Calculated properties

* F-terminated m-HfO2(-111) (18.3 F nm⁻²), reaction Hf(acac)* + F* + Hacac(g) → Hf(acac)2* + HF(g) at a top Hf atom (originally bonded to 6 F; already out on the surface, 6.3 Å from its lattice site), in a rebuilt form of the surface, 1.31 nm² cell: r2SCAN+rVV10 (remark: not checked against measurements; the surface has many rebuilt forms, and lower ones may exist; the surface is metastable, as it has a lower form) reaction energy of the ligand's uptake -0.77 eV
* 3/4-ML Cl-covered GaN(0001) (ML = one Cl per top Ga), reaction Ga(SCH3)* + Cl* + CH3SH(g) → Ga(SCH3)2* + HCl(g) at a top Ga atom (originally bonded to 3 N and 2 Cl), 1.05 nm² cell: r2SCAN+rVV10 (remark: not checked against measurements; a state may be metastable; the polar slab has an unscreened field) reaction energy of the ligand's uptake 0.14 eV
* sixfold-coordinated site on ScF3(100), reaction ScI2* + F* + SiI4(g) → ScI3* + SiFI3(g) at a top Sc atom (originally bonded to 6 F), 1.62 nm² cell: HSE06-D3(BJ)//r2SCAN+rVV10 (remark: not checked against measurements; a state may be metastable) reaction energy of the ligand's uptake 0.51 eV
* a-SiO2 with free OH at 1.4 per nm², reaction Si(CH3COO)3* + CH3COOH(g) → Si(CH3COO)4* + H* (on O) at a top Si atom (originally bonded to 4 O), 1.45 nm² cell: r2SCAN+rVV10 (remark: not checked against measurements; a state may be metastable; another Si also takes a fifth neighbour, which the equation doesn't show; one patch of a glass that a learned potential made; the site is in a strained three-membered ring; the surface is metastable, as it has a lower form) reaction energy of the ligand's uptake -0.67 eV
* MnCl2(10-14) surface, reaction MnI* + Cl* + HI(g) → MnI2* + HCl(g) at a top Mn atom (originally bonded to 5 Cl), 1.58 nm² cell: RPBE//r2SCAN+rVV10 (remark: not checked against measurements) reaction energy of the ligand's uptake 0.03 eV
* β-ZrF4(100) with one added ZrF4 unit, reaction Zr* + F* + CH3COOH(g) → Zr(CH3COO)* + HF(g) at the added Zr atom (originally bonded to 6 F), 1.54 nm² cell: RPBE//r2SCAN+rVV10 (remark: not checked against measurements) reaction energy of the ligand's uptake 0.30 eV
* YF3(010) with an extra YF3 formula unit, reaction Y(CH3)* + F* + CH4(g) → Y(CH3)2* + HF(g) at the added Y atom (originally bonded to 6 F), 1.66 nm² cell: r2SCAN+rVV10 (remark: not checked against measurements) reaction energy of the ligand's uptake 3.06 eV
* clean Cr2O3(01-12), reaction Cr(HCOO)2* + HCOOH(g) → Cr(HCOO)3* + H* (on O) at a top Cr atom (originally bonded to 5 O), 1.32 nm² cell: HSE06-D3(BJ)//r2SCAN+rVV10 (remark: not checked against measurements; a state may be metastable; the last uptake includes an O atom's return to its site) reaction energy of the ligand's uptake -2.25 eV
* clean h-La2O3(0001), reaction LaCl3(CO)* + CO(g) → LaCl3(CO)2* at a top La atom (originally bonded to 6 O), 1.20 nm² cell: HSE06-D3(BJ)//r2SCAN+rVV10 (remark: not checked against measurements; a state may be metastable; the last uptake includes an O atom's return to its site) reaction energy of the ligand's uptake 0.18 eV
* CuCl2(001), reaction Cu* + Cl* + Htfac(g) → Cu(tfac)* + HCl(g) (tfac = trifluoroacetylacetonate) at a top Cu atom (originally bonded to 4 Cl), 1.67 nm² cell: r2SCAN+rVV10 (remark: not checked against measurements; a lower magnetic state may exist) reaction energy of the ligand's uptake 1.26 eV
* fivefold site on the (01-12) surface of GaF3, reaction Ga* + F* + H2O(g) → Ga(OH)* + HF(g) at a top Ga atom (originally bonded to 5 F), 2.01 nm² cell: rev-vdW-DF2//r2SCAN+rVV10 (remark: not checked against measurements) reaction energy of the ligand's uptake -0.33 eV
* InF3(01-12) surface, reaction In* + NMe3(g) → In(NMe3)* at a top In atom (originally bonded to 6 F), 1.17 nm² cell: rev-vdW-DF2//r2SCAN+rVV10 (remark: not checked against measurements; a state may be metastable) reaction energy of the ligand's uptake -1.14 eV
* fluorinated rutile SnO2(110) slab with 9.3 surface F per nm², reaction Sn(tfac)* + F* + Htfac(g) → Sn(tfac)2* + HF(g) (tfac = trifluoroacetylacetonate) at a top Sn atom (originally bonded to 5 O and 1 F), 1.29 nm² cell: r2SCAN+rVV10 (remark: not checked against measurements; a state may be metastable; sensitive to the slab's thickness) reaction energy of the ligand's uptake 1.94 eV
* SnF4(001) surface, reaction Sn* + F* + Hdmae(g) → Sn(dmae)* + HF(g) (dmae = 2-dimethylaminoethoxide) at a top Sn atom (originally bonded to 6 F), 1.65 nm² cell: RPBE//r2SCAN+rVV10 (remark: not checked against measurements) reaction energy of the ligand's uptake -0.41 eV
* (0001) surface of fluorinated α-Al2O3, 10.2 F atoms/nm², reaction Al* + F* + SiH4(g) → AlH* + SiH3F(g) at a top Al atom (originally bonded to 3 F and 3 O), in a rebuilt form of the surface, 1.37 nm² cell: RPBE//r2SCAN+rVV10 (remark: not checked against measurements; a state may be metastable; the surface has many rebuilt forms, and lower ones may exist) reaction energy of the ligand's uptake 0.49 eV
* HfF4(-111) surface, reaction Hf* + F* + H2(g) → HfH* + HF(g) at a top Hf atom (originally bonded to 6 F), 1.78 nm² cell: rev-vdW-DF2//r2SCAN+rVV10 (remark: not checked against measurements) reaction energy of the ligand's uptake 1.94 eV
* α-AlF3(01-12) + 1 AlF3, reaction Al(acnac)2* + F* + Hacnac(g) → Al(acnac)3* + HF(g) (acnac = 4-iminopent-2-en-2-olate) at the added Al atom (originally bonded to 5 F), 1.92 nm² cell: HSE06-D3(BJ)//r2SCAN+rVV10 (remark: not checked against measurements; a state may be metastable; crowded by its periodic images) reaction energy of the ligand's uptake -0.27 eV
* LaF3(0001) surface, reaction La(SCH3)2* + F* + CH3SH(g) → La(SCH3)3* + HF(g) at a top La atom (originally bonded to 9 F), 1.33 nm² cell: r2SCAN+rVV10 (remark: not checked against measurements) reaction energy of the ligand's uptake 0.78 eV
* MgF2(110) surface, reaction Mg* + F* + Htfac(g) → Mg(tfac)* + HF(g) (tfac = trifluoroacetylacetonate) at a top Mg atom (originally bonded to 5 F), 1.58 nm² cell: r2SCAN+rVV10 (remark: not checked against measurements) reaction energy of the ligand's uptake -0.55 eV
* chlorinated monoclinic HfO2(-111), with 9.2 Cl per nm², reaction Hf(acnac)* + Cl* + Hacnac(g) → Hf(acnac)2* + HCl(g) (acnac = 4-iminopent-2-en-2-olate) at a top Hf atom (originally bonded to 4 O and 3 Cl), 1.31 nm² cell: r2SCAN+rVV10 (remark: not checked against measurements; includes the strain of a crowded layer; may include a rearrangement of the surface) reaction energy of the ligand's uptake -0.28 eV
* α-PdCl2(110) surface, reaction PdI* + Cl* + HI(g) → PdI2* + HCl(g) at a top Pd atom (originally bonded to 4 Cl), 1.55 nm² cell: HSE06-D3(BJ)//r2SCAN+rVV10 (remark: not checked against measurements) reaction energy of the ligand's uptake -0.83 eV
* HfF4(100) with an extra HfF4 formula unit, reaction HfI3* + F* + SiI4(g) → HfI4* + SiFI3(g) at the added Hf atom (originally bonded to 6 F), 1.52 nm² cell: rev-vdW-DF2//r2SCAN+rVV10 (remark: not checked against measurements) reaction energy of the ligand's uptake 0.16 eV
* SrF2(111) surface, reaction Sr(C2H5)* + F* + Zn(C2H5)2(g) → Sr(C2H5)2* + ZnF(C2H5)(g) at a top Sr atom (originally bonded to 7 F), 1.29 nm² cell: HSE06-D3(BJ)//r2SCAN+rVV10 (remark: not checked against measurements) reaction energy of the ligand's uptake 1.93 eV
* NiF2(110), reaction Ni* + F* + C2H6(g) → Ni(C2H5)* + HF(g) at a top Ni atom (originally bonded to 5 F), 1.20 nm² cell: RPBE//r2SCAN+rVV10 (remark: not checked against measurements) reaction energy of the ligand's uptake 1.96 eV